compound	case	functional	remark	result
N vacancy near the interface of SiO2 on Si3N4 (model 2)	4.9 Å into the amorphous Si3N4 from interface 2, at a site bonded to 3 Si, Fermi level at the VBM of amorphous Si3N4, against N2 molecules	HSE06	one site in one model; not checked against measurements	defect formation energy E_f for q = +1 1.11 eV; defect formation energy E_f for q = -1 5.87 eV
SiF3 on the Si-terminated RhSi(011) surface (MnP type, axes b < a < c) with a precoverage of 15.2 Si per nm²	1.58 nm² cell	rev-vdW-DF2	this method missed its lab check on clean surfaces	ΔE_f (vs. HF(g), SiH4(g), H2(g)) -4.52 eV; E_ads − E_ads(clean surface), positive if weaker 0.28 eV
atomic H adsorbed on Al-terminated γ-TiAl(110) precovered with 7.3 I per nm²	1.37 nm² cell	rev-vdW-DF2	this method missed its lab check on clean surfaces; the surface itself rearranges; the layer rearranges into a lower form than its reference; an adsorbed state may be short-lived; the search may have missed a lower arrangement of the layer; may include a further rebuilding of the surface	energy of formation from H2(g) -0.98 eV; E_ads − E_ads(clean surface), positive if weaker -0.42 eV
platinum complex Pt(cyclo-CH2CH2CHCHCH2CHCHCH)(CH3)2 adsorbed on the (111) face of Pt	-	rev-vdW-DF2	this method missed its lab check; an adsorbate's ring lies on the surface, and has nearly left its metal	formation energy referenced to solid Pt and gas-phase CH4 and H2 7.81 eV